{"compound": "interstitial B at the Σ3 (112)[11̄0] symmetric tilt grain boundary in fluorite CoSi₂", "system": "most stable interstitial site that displaces no host atom, one solute atom per 1.04 nm²", "method": "r2SCAN", "remark": "not checked against measurements; it's nearly two separate defects in one place", "segregation energy from its most stable form, which pushes one Co off its site into an interstice, in bulk CoSi2 (negative if bound) [eV]": 0.11}